DFT results

When triclinic C18H10Cl2 in P-1 (at a pressure of 2 GPa) is calculated with r²SCAN+rVV10, the calculated Eg is 1.1 eV. We ran vdW-DF-cx on TaNbS4 in Cm and found that its average DOS within approximately ±0.4 eV of the Fermi level is 0.652 states/eV per atom. When orthorhombic Hf2Ga3 in Cmcm is calculated with DFT (PBEsol), the average DOS within approximately ±0.2 eV of the Fermi level is 0.342 states/eV per atom. When orthorhombic Mn3Al3SiGe2 in Amm2 is calculated with MS2 (remark: doubtful: it includes the strain energy of another functional's geometry), the formation enthalpy is -0.3 eV atom⁻¹. We ran DD-r²SCANH on rhombohedral Zn2LaBiO6 in R-3 and found that its calculated Eg is 4.2 eV. When orthorhombic Sc4Sn3Ge in Pmm2 is calculated with mBEEF, the average DOS within approximately ±0.2 eV of the Fermi level is 0.555 states/eV per atom. We ran DFT (PBEsol) on tetragonal CsCaP in P4/nmm (remark: without LO-TO splitting) and found that its highest phonon wavenumber at q = 0 (without LO–TO splitting) is 244 1/cm. We ran PET-OMat-S (machine-learned potential) on PbSn2ZnTe4 in P2/m and found that its bulk modulus B0 is 39 GPa. When orthorhombic Pt2CuSi in Fmmm is calculated with r2SCAN meta-GGA, the average DOS within approximately ±0.2 eV of the Fermi level is 0.258 states/eV per atom. We ran DFT (PBEsol) on tetragonal MoPd4 in I4/m (+3% biaxial strain parallel to (001)) and found that its average volume per atom is 15 Å³ per atom. When trigonal In7GaSe4S4 in P3m1 is calculated with PET-MAD-S 1.6+D3(BJ) (machine-learned potential), the isotropic shear modulus μ (Hill approximation) is 16.70 GPa, the VRH-averaged elastic modulus E is 42.62 GPa, the c11 is 76.36 GPa, the c12 is 26.91 GPa, the c13 is 12.91 GPa and the c33 is 43.24 GPa. We ran DFT (PBEsol) on tetragonal Fe4N3 in I4/mmm (magnetic moments reversed on every other (110) plane) and found that its calculated density is 7.453 g/cc and its mean nearest-neighbor separation is 1.934 Å. We ran WC on hexagonal close-packed lutecium (-0.75% [11-20] uniaxial strain) and found that its average DOS within approximately ±0.2 eV of the Fermi level is 1.728 states/eV per atom and its average Fermi velocity is 2.901 10⁵ m/s. Measurements on Mo5Si3 (tI32, I4/mcm) at ambient pressure find a = 9.62 Å. Measurements on Mo5Si3 (tetragonal, I4/mcm) at ambient pressure find a density of 8.24 g/cm³. When tetragonal pentamolybdenum trisilicide in I4/mcm (at a pressure of 4 GPa) is calculated with r2SCAN meta-GGA, the lattice parameter a is 9.605 Å, the c lattice constant is 4.868 Å, the calculated density is 8.342 g/cc, the mean nearest-neighbor separation is 2.495 Å, the shortest center-to-vertex distance in the Si coordination polyhedron is 2.434 Å and the maximum distance from Si to its first-shell neighbors is 2.787 Å. We ran DFT (PBEsol) on Mg3TiRh4 in P4/mmm (+1.2% uniaxial strain along [001]) (remark: doubtful) and found that its total energy per atom referenced to zero strain is 0.614 meV per atom. When monoclinic BiSbSTe2 in Cm is calculated with PET-OMat-S (machine-learned potential) (remark: doubtful: it relaxed to a cell whose proportions differ from the given one's by over 8%), the average volume per atom is 33 Å³ per atom. We ran PET-MAD-S 1.6+D3(BJ) (machine-learned potential) on triclinic C12H4F4Br2O2 in P-1 and found that its bulk modulus B0 is 11 GPa. When tetragonal Mn7Pd9 in I4/mmm (+2.4% biaxial (110) strain at constant perpendicular cell length) is calculated with DFT (PBEsol) (remark: not the ground state), the total magnetic moment per atom is 2.0 μB per atom. When rhombohedral CaSbTe3 in R-3 is calculated with N12 (remark: doubtful: it includes the strain energy of another functional's geometry), the formation enthalpy is -0.5 eV atom⁻¹. We ran r²SCAN+SOC on orthorhombic La4PdAg3 in Pmm2 (+1.5% biaxial strain parallel to (001)) and found that its average DOS within approximately ±0.2 eV of the Fermi level is 0.902 states/eV per atom. We ran WC on orthorhombic BaSr2FeO5 in Immm (ferromagnetic configuration) and found that its average DOS within approximately ±0.2 eV of the Fermi level is 0.400 states/eV per atom and its degree of spin polarisation around EF is -87.97 %. We ran DFT-LDA on trigonal Ti3Co4Ag in P3m1 and found that its total magnetic moment per atom is 0.6 μB per atom. We ran r2SCAN meta-GGA on cubic perovskite lanthanum aluminium oxide (+2% biaxial (001) strain at constant perpendicular cell length) and found that its total energy per atom referenced to zero strain is 12.23 meV per atom and its avg. in-plane stress (+ = tension) is 9.001 GPa. We ran r2SCAN meta-GGA on trigonal SiSn in P-3m1 (+1% [11-20] uniaxial strain) and found that its total energy per atom referenced to zero strain is 0.922 meV per atom and its uniaxial stress σ (positive in tension) is 1.089 GPa. We ran DFT (PBEsol) on tetragonal SnGe7C2 in I-4m2 (+1.5% [100] uniaxial strain) (remark: doubtful) and found that its average DOS within approximately ±0.2 eV of the Fermi level is 0.174 states/eV per atom. We ran SevenNet-l3i5 (machine-learned potential) on PdPt4 in C2/m (+0.5% uniaxial strain along [010]) and found that its average volume per atom is 16 Å³ per atom. We ran PET-OMat-S+D3(BJ) (machine-learned potential) on rhombohedral Ca4P2ClI in R-3m and found that its isotropic shear modulus μ (Hill approximation) is 25.58 GPa, its VRH-averaged elastic modulus E is 62.96 GPa, its c11 is 81.18 GPa, its c12 is 24.21 GPa, its c13 is 20.44 GPa and its c33 is 61.51 GPa. When SOCl2 in P21/c (at 4 GPa) is calculated with HSE06+D3, the maximum distance from O to its first-shell neighbors is 1.431 Å and the (V − V0)/V0 is -25.92 %. We ran r2SCAN meta-GGA on Pd3Au2Ga2 in C2/m and found that its shortest center-to-vertex distance in the Pd coordination polyhedron is 2.498 Å and its maximum distance from Pd to its first-shell neighbors is 2.902 Å. When orthorhombic TlVF8 in Amm2 is calculated with HSE06 hybrid DFT, the calculated Eg is 3.2 eV. We ran HSE06 hybrid DFT on Ni3Ag2In in C2 and found that its calculated Eg is 0.0 eV. When half-Heusler YNiBi is calculated with r2SCAN meta-GGA, the softest optical mode frequency at q = 0 (negative if unstable) is 148.0 1/cm.